Sr<sub>2</sub>PtGaGe<sub>2</sub> [Fmmm] by r2SCAN+rVV10 -> spin polarization of the current (negative for minority spin) 0.0 %, root mean square Fermi velocity 5.13 10⁵ m/s, minimum directional plasma frequency 2.41 eV, ρλ figure of merit 20.8 10⁻¹⁶ Ω m², product of bulk resistivity and mean free path along the most favourable axis 16.8 10⁻¹⁶ Ω m², ρ × λ (worst-case axis) 38.8 10⁻¹⁶ Ω m²
Zr<sub>2</sub>PCl<sub>2</sub> [P-3m1] by DFT (r2SCAN) -> spin polarization of the current (negative for minority spin) 0.0 %, minimum directional plasma frequency 0.47 eV, maximum plasma frequency over all directions 5.36 eV, ρλ figure of merit 20.4 10⁻¹⁶ Ω m², product of bulk resistivity and mean free path along the most favourable axis 13.7 10⁻¹⁶ Ω m², root mean square Fermi velocity 7.68 10⁵ m/s
TiPtGa [P6<sub>3</sub>/mmc] by r2SCAN+rVV10 -> spin polarization of the current (negative for minority spin) 0.0 %, root mean square Fermi velocity 4.05 10⁵ m/s, minimum directional plasma frequency 3.44 eV, ρλ figure of merit 17.5 10⁻¹⁶ Ω m², product of bulk resistivity and mean free path along the most favourable axis 16.6 10⁻¹⁶ Ω m², ρ × λ (worst-case axis) 18.1 10⁻¹⁶ Ω m²
Lu<sub>4</sub>PbC<sub>2</sub>Sb [P-6m2] by r2SCAN+rVV10 -> spin polarization of the current (negative for minority spin) 0.0 %, root mean square Fermi velocity 7.07 10⁵ m/s, minimum directional plasma frequency 0.51 eV, ρλ figure of merit 21.1 10⁻¹⁶ Ω m², product of bulk resistivity and mean free path along the most favourable axis 14.2 10⁻¹⁶ Ω m², ρ × λ (worst-case axis) 872.7 10⁻¹⁶ Ω m²
CsRh<sub>2</sub>Bi<sub>2</sub> [I4/mmm] by DFT (r2SCAN) -> spin polarization of the current (negative for minority spin) 0.0 %, minimum directional plasma frequency 1.93 eV, maximum plasma frequency over all directions 3.47 eV, ρλ figure of merit 30.5 10⁻¹⁶ Ω m², product of bulk resistivity and mean free path along the most favourable axis 23.3 10⁻¹⁶ Ω m², ρ × λ (worst-case axis) 80.2 10⁻¹⁶ Ω m²
Mg<sub>2</sub>Pt<sub>3</sub>Al [P4/mmm] by DFT (r2SCAN) -> spin polarization of the current (negative for minority spin) 0.0 %
NbPt3 [Pmmn] by DFT (r2SCAN) -> spin polarization of the current (negative for minority spin) 0.0 %, minimum directional plasma frequency 2.77 eV, maximum plasma frequency over all directions 4.17 eV, ρλ figure of merit 15.2 10⁻¹⁶ Ω m², product of bulk resistivity and mean free path along the most favourable axis 12.0 10⁻¹⁶ Ω m², ρ × λ (worst-case axis) 26.3 10⁻¹⁶ Ω m²
PtPb [P63/mmc] by r2SCAN+rVV10 -> spin polarization of the current (negative for minority spin) 0.0 %, root mean square Fermi velocity 9.41 10⁵ m/s, minimum directional plasma frequency 5.45 eV, ρλ figure of merit 10.1 10⁻¹⁶ Ω m², product of bulk resistivity and mean free path along the most favourable axis 8.6 10⁻¹⁶ Ω m², ρ × λ (worst-case axis) 16.2 10⁻¹⁶ Ω m²